Calculated properties

r2SCAN run on Ca3Pd7Ge4 (No. 12) finished: imaginary part of the dielectric constant due to interband transitions at 3 eV = 9.4, imaginary part of the dielectric constant due to interband transitions at 5 eV = 5.1
r2SCAN run on YSc2InO (No. 123) finished: imaginary part of the dielectric constant due to interband transitions at 0.5 eV = 2.3, imaginary part of the dielectric constant due to interband transitions at 0.75 eV = 16, imaginary part of the dielectric constant due to interband transitions at 1 eV = 16, imaginary part of the dielectric constant due to interband transitions at 1.25 eV = 18, imaginary part of the dielectric constant due to interband transitions at 1.5 eV = 24, imaginary part of the dielectric constant due to interband transitions at 2 eV = 19
r2SCAN run on LaRh2GeSb (P4/nmm) finished: imaginary part of the dielectric constant due to interband transitions at 0.5 eV = 65, imaginary part of the dielectric constant due to interband transitions at 0.75 eV = 45, imaginary part of the dielectric constant due to interband transitions at 1 eV = 30, imaginary part of the dielectric constant due to interband transitions at 1.25 eV = 22, imaginary part of the dielectric constant due to interband transitions at 1.5 eV = 16, imaginary part of the dielectric constant due to interband transitions at 2 eV = 12
r2SCAN+rVV10 run on Ba2AgGaN (No. 11) finished: imaginary part of the dielectric constant due to interband transitions at 0.5 eV = 37, imaginary part of the dielectric constant due to interband transitions at 0.75 eV = 23, imaginary part of the dielectric constant due to interband transitions at 1 eV = 13, imaginary part of the dielectric constant due to interband transitions at 1.25 eV = 8.0, imaginary part of the dielectric constant due to interband transitions at 1.5 eV = 6.4, imaginary part of the dielectric constant due to interband transitions at 2 eV = 5.5
r2SCAN run on NbPd6Ga (P4/mmm) finished: imaginary part of the dielectric constant due to interband transitions at 3 eV = 19, imaginary part of the dielectric constant due to interband transitions at 5 eV = 7.2
r2SCAN run on Zr2Ni9Ge (P4/mmm) finished: imaginary part of the dielectric constant due to interband transitions at 0.5 eV = 15, imaginary part of the dielectric constant due to interband transitions at 0.75 eV = 39, imaginary part of the dielectric constant due to interband transitions at 1 eV = 46, imaginary part of the dielectric constant due to interband transitions at 1.25 eV = 47, imaginary part of the dielectric constant due to interband transitions at 1.5 eV = 50, imaginary part of the dielectric constant due to interband transitions at 2 eV = 33
r2SCAN run on PdAuSe2 (R-3m) finished: imaginary part of the dielectric constant due to interband transitions at 0.5 eV = 27, imaginary part of the dielectric constant due to interband transitions at 0.75 eV = 8.6, imaginary part of the dielectric constant due to interband transitions at 1 eV = 3.7, imaginary part of the dielectric constant due to interband transitions at 1.25 eV = 8.6, imaginary part of the dielectric constant due to interband transitions at 1.5 eV = 11, imaginary part of the dielectric constant due to interband transitions at 2 eV = 15
r2SCAN run on Y5GeSe4 (I4/m) finished: imaginary part of the dielectric constant due to interband transitions at 0.5 eV = 15, imaginary part of the dielectric constant due to interband transitions at 0.75 eV = 4.8, imaginary part of the dielectric constant due to interband transitions at 1 eV = 2.3, imaginary part of the dielectric constant due to interband transitions at 1.25 eV = 1.4, imaginary part of the dielectric constant due to interband transitions at 1.5 eV = 1.2, imaginary part of the dielectric constant due to interband transitions at 2 eV = 3.2
r2SCAN run on TiAuGaAl (No. 47) finished: imaginary part of the dielectric constant due to interband transitions at 0.5 eV = 24, imaginary part of the dielectric constant due to interband transitions at 0.75 eV = 18, imaginary part of the dielectric constant due to interband transitions at 1 eV = 20, imaginary part of the dielectric constant due to interband transitions at 1.25 eV = 23, imaginary part of the dielectric constant due to interband transitions at 1.5 eV = 21, imaginary part of the dielectric constant due to interband transitions at 2 eV = 17
r2SCAN run on Mg4Pt3Ag (No. 166) finished: imaginary part of the dielectric constant due to interband transitions at 0.5 eV = 100, imaginary part of the dielectric constant due to interband transitions at 0.75 eV = 76, imaginary part of the dielectric constant due to interband transitions at 1 eV = 28, imaginary part of the dielectric constant due to interband transitions at 1.25 eV = 15, imaginary part of the dielectric constant due to interband transitions at 1.5 eV = 11, imaginary part of the dielectric constant due to interband transitions at 2 eV = 13
r2SCAN run on Ti3CrRh2 (No. 123) finished: imaginary part of the dielectric constant due to interband transitions at 0.5 eV = 58, imaginary part of the dielectric constant due to interband transitions at 0.75 eV = 48, imaginary part of the dielectric constant due to interband transitions at 1 eV = 41, imaginary part of the dielectric constant due to interband transitions at 1.25 eV = 35, imaginary part of the dielectric constant due to interband transitions at 1.5 eV = 31, imaginary part of the dielectric constant due to interband transitions at 2 eV = 20
r2SCAN run on Zr4NiPd (No. 124) finished: imaginary part of the dielectric constant due to interband transitions at 0.5 eV = 122, imaginary part of the dielectric constant due to interband transitions at 0.75 eV = 84, imaginary part of the dielectric constant due to interband transitions at 1 eV = 59, imaginary part of the dielectric constant due to interband transitions at 1.25 eV = 44, imaginary part of the dielectric constant due to interband transitions at 1.5 eV = 30, imaginary part of the dielectric constant due to interband transitions at 2 eV = 21